HSE06+rVV10 on r2SCAN+rVV10 geometries predicts that a single Ag atom on freestanding graphene containing a 21.8° tilt grain boundary composed of 5-7 rings (remark: not checked against measurements) has a through-plane migration barrier across the sheet from the landing site of 8.49 eV.

r2SCAN+rVV10 gives one Sb atom on a free-standing graphene membrane with a F-terminated nanopore made by removing one six-membered ring, with 6 rim atoms bearing one F each (remark: not checked against measurements; a trap on the path costs more to leave; the highest hop lies on one face, not in the crossing; assumes that the spin changes freely) a through-plane migration barrier across the sheet from the landing site of 1.63 eV.

r2SCAN+rVV10 predicts that single Ni atom on freestanding pristine monolayer 1H-MoTe2 (remark: not checked against measurements) has a through-plane migration barrier across the sheet from the landing site of 0.33 eV.

RPBE on r2SCAN+rVV10 geometries gives one Mn atom on a substrate-free 1T-HfS2 single layer with an isolated S vacancy in the upper atomic plane of S (remark: not checked against measurements) an activation energy for passing through the sheet from above, starting from the landing site of 2.10 eV and an energy barrier for penetration through the sheet from below, measured from the landing site of 2.44 eV.

HSE06+rVV10 on r2SCAN+rVV10 geometries gives one Ir atom on a substrate-free 1T-TiS2 single layer with an isolated S vacancy in the upper atomic plane of S (remark: not checked against measurements; assumes that the spin changes freely) an activation energy for passing through the sheet from above, starting from the landing site of 1.03 eV and an energy barrier for penetration through the sheet from below, measured from the landing site of 1.55 eV.

rev-vdW-DF2 on r2SCAN+rVV10 geometries predicts that one Li atom on suspended single-layer 1H-MoS2 with two vertically aligned S vacancies, one per face (remark: not checked against measurements; the path crosses beside the opening) has a through-plane migration barrier across the sheet from the landing site of 4.48 eV.

r2SCAN+rVV10 gives Pb single atom on defective free-standing 1H-MoS2 monolayer with a four-atom vacancy (1 Mo + 3 neighbouring S) cut from the upper side (remark: not checked against measurements; leaving the opening costs more) an activation energy for passing through the sheet from above, starting from the landing site of 1.61 eV and an energy barrier for penetration through the sheet from below, measured from the landing site of 1.77 eV.

HSE06+rVV10 on r2SCAN+rVV10 geometries gives 1H-MoTe2 monolayer, free-standing, with one top-side Te point vacancy and one Al atom (remark: not checked against measurements) an activation energy for passing through the sheet from above, starting from the landing site of 3.51 eV and an energy barrier for penetration through the sheet from below, measured from the landing site of 1.39 eV.

RPBE on r2SCAN+rVV10 geometries predicts that one Rh adatom on unsupported graphene with one missing C atom, under 6% biaxial tension (remark: not checked against measurements; leaving the opening costs more) has a through-plane migration barrier across the sheet from the landing site of 1.58 eV.

RPBE on r2SCAN+rVV10 geometries predicts that single Ca atom on freestanding monolayer h-BN with a tetravacancy (one B and its three nearest neighbours missing) (remark: not checked against measurements; leaving the opening costs more) has a through-plane migration barrier across the sheet from the landing site of 0.55 eV.

HSE06+rVV10 on r2SCAN+rVV10 geometries predicts that one Al atom on free-standing monolayer 1H-MoS2 with O substituting both S atoms of one column (remark: not checked against measurements) has a through-plane migration barrier across the sheet from the landing site of 3.38 eV.

r2SCAN+rVV10 gives one Al atom on free-standing monolayer 1H-WSe2 with one W vacancy (remark: not checked against measurements; the atom falls into the opening, which then holds it; leaving the opening costs more) an activation energy for passing through the sheet from above, starting from the landing site of 0.00 eV and an energy barrier for penetration through the sheet from below, measured from the landing site of 0.00 eV.

r2SCAN+rVV10 predicts that a single Bi atom on free-standing graphene with a 3-atom vacancy cluster (trivacancy) (remark: not checked against measurements; leaving the opening costs more) has a through-plane migration barrier across the sheet from the landing site of 2.62 eV.

RPBE on r2SCAN+rVV10 geometries gives V adatom on substrate-free graphene with a V_2 (divacancy) defect (remark: not checked against measurements; leaving the opening costs more) a through-plane migration barrier across the sheet from the landing site of 1.04 eV.

rev-vdW-DF2 on r2SCAN+rVV10 geometries predicts that single Au atom on freestanding pristine monolayer 1H-WSe2 (remark: not checked against measurements) has a through-plane migration barrier across the sheet from the landing site of 4.55 eV.

r2SCAN+rVV10 predicts that a single Pd atom on free-standing graphene with a 3-atom vacancy cluster (trivacancy) (remark: not checked against measurements; the atom falls into the opening, which then holds it; leaving the opening costs more) has a through-plane migration barrier across the sheet from the landing site of 0.00 eV.

RPBE on r2SCAN+rVV10 geometries gives one Pt atom on a substrate-free 1T-TiS2 single layer with an isolated S vacancy in the upper atomic plane of S (remark: not checked against measurements) an activation energy for passing through the sheet from above, starting from the landing site of 1.97 eV and an energy barrier for penetration through the sheet from below, measured from the landing site of 1.64 eV.

HSE06+rVV10 on r2SCAN+rVV10 geometries predicts that single Hf atom on free-standing monolayer 1H-MoS2 with one S of the top layer substituted by O (remark: not checked against measurements; from below, a trap on the path costs more to leave; assumes that the spin changes freely) has an activation energy for passing through the sheet from above, starting from the landing site of 2.19 eV and an energy barrier for penetration through the sheet from below, measured from the landing site of 0.21 eV.

RPBE on r2SCAN+rVV10 geometries gives one Ir atom on free-standing pristine monolayer 1H-MoSe2 (remark: not checked against measurements) a through-plane migration barrier across the sheet from the landing site of 1.48 eV and a through-sheet diffusion barrier from the deepest site of 1.28 eV.

RPBE on r2SCAN+rVV10 geometries predicts that one Ni atom on free-standing monolayer 1H-MoS2 with one S vacancy in the upper face, at 6% biaxial tension (remark: not checked against measurements; assumes that the spin changes freely) has an activation energy for passing through the sheet from above, starting from the landing site of 1.50 eV and an energy barrier for penetration through the sheet from below, measured from the landing site of 0.60 eV.

r2SCAN+rVV10 gives an Ti adatom on suspended graphene with a double vacancy in which 4 of the edge carbons are substituted by O (remark: not checked against measurements; leaving the opening costs more) a through-plane migration barrier across the sheet from the landing site of 0.36 eV.

RPBE on r2SCAN+rVV10 geometries gives one Ag atom on suspended single-layer 1H-MoS2 with two vertically aligned S vacancies, one per face (remark: not checked against measurements) a through-plane migration barrier across the sheet from the landing site of 4.63 eV.

r2SCAN+rVV10 predicts that one Mn atom on free-standing monolayer h-BN with a 21.8° tilt boundary of pentagons and heptagons, with B-B bonds (remark: not checked against measurements; assumes that the spin changes freely) has an activation energy for passing through the sheet from above, starting from the landing site of 2.53 eV and an energy barrier for penetration through the sheet from below, measured from the landing site of 2.48 eV.

rev-vdW-DF2 on r2SCAN+rVV10 geometries predicts that single Ag atom on free-standing ML 1H-WSe2 with an in-plane Se divacancy, both vacancies in the top face at adjacent sites (remark: not checked against measurements) has an activation energy for passing through the sheet from above, starting from the landing site of 4.26 eV and an energy barrier for penetration through the sheet from below, measured from the landing site of 2.59 eV.

r2SCAN+rVV10 predicts that single Ti atom on freestanding pristine monolayer 1H-WS2 (remark: not checked against measurements; a trap on the path costs more to leave; assumes that the spin changes freely) has a through-plane migration barrier across the sheet from the landing site of 2.96 eV.

RPBE on r2SCAN+rVV10 geometries gives one Ru atom on free-standing monolayer h-BN with a single B vacancy, at 6% biaxial tension (remark: not checked against measurements; leaving the opening costs more) a through-plane migration barrier across the sheet from the landing site of 0.79 eV.

HSE06+rVV10 on r2SCAN+rVV10 geometries predicts that one Cu atom on free-standing monolayer 1T-HfSe2 with two Se vacancies, one in each face and as close as they can be (remark: not checked against measurements; the empty opening is metastable; leaving the opening costs more) has a through-plane migration barrier across the sheet from the landing site of 0.69 eV.

HSE06+rVV10 on r2SCAN+rVV10 geometries gives one Ti atom on suspended single-layer 1H-MoTe2 with two vertically aligned Te vacancies, one per face (remark: not checked against measurements; assumes that the spin changes freely; leaving the opening costs more) a through-plane migration barrier across the sheet from the landing site of 0.94 eV.

r2SCAN+rVV10 gives 1H-MoS2 monolayer, free-standing, with one top-side S point vacancy and one Na atom (remark: not checked against measurements) an activation energy for passing through the sheet from above, starting from the landing site of 7.70 eV and an energy barrier for penetration through the sheet from below, measured from the landing site of 7.42 eV.

HSE06+rVV10 on r2SCAN+rVV10 geometries predicts that h-BN monolayer, free-standing, with a 21.8° tilt grain boundary of 5- and 7-membered rings with like-atom N-N bonds, and one Ti atom (remark: not checked against measurements; a lower path may be missing; a trap on the path costs more to leave; from below, a trap on the path costs more to leave; the highest hop lies on one face, not in the crossing) has an activation energy for passing through the sheet from above, starting from the landing site of 0.58 eV and an energy barrier for penetration through the sheet from below, measured from the landing site of 0.60 eV.

r2SCAN+rVV10 gives one In atom on free-standing monolayer 1H-WSe2 with O in place of one Se of the upper face (remark: not checked against measurements) an activation energy for passing through the sheet from above, starting from the landing site of 5.74 eV and an energy barrier for penetration through the sheet from below, measured from the landing site of 5.22 eV.

RPBE on r2SCAN+rVV10 geometries predicts that Mn single atom on pristine InSe monolayer, free-standing (remark: not checked against measurements; the top is a crossing of two electronic states; may not be converged; a trap on the path costs more to leave) has a through-plane migration barrier across the sheet from the landing site of 0.06 eV.